| Crystal | Symmetry | System | Theory | Remark | Result |
|---|---|---|---|---|---|
| IrNiSi2 | Pmm2 | - | GGA-PBE | - | formation energy -0.50 eV atom⁻¹ |
| monoclinic Ti3VO8 | C2/m, monoclinic | - | SCAN | - | largest local spin magnetic moment μ_spin 0.934 μ_B |
| monoclinic CdBe3Te4 | Cm, monoclinic | - | GGA-PBEsol | - | bulk modulus 53 GPa |
| monoclinic WTiCN | P2/m, monoclinic | - | PET-OMat-S (machine-learned potential) | without LO-TO splitting | highest-frequency Γ mode without LO–TO splitting 753 cm^-1 |
| Mn3GaN | Pm-3m | +1.5% biaxial strain in the (001) plane | GGA-PBEsol | - | calculated band gap Eg 0.00 eV |
| hexagonal BaZrTe3 | P63/mmc, hexagonal | - | r²SCAN | doubtful: it includes the strain energy of another functional's geometry | formation energy -1.40 eV atom⁻¹ |
| Ga4Br7 | R-3m | - | SCAN | doubtful: it includes the strain energy of another functional's geometry | formation energy -0.84 eV atom⁻¹ |
| tetragonal YPb2TaO6 | P4/mmm, tetragonal | - | GGA-PBEsol | - | calculated band gap Eg 1.63 eV |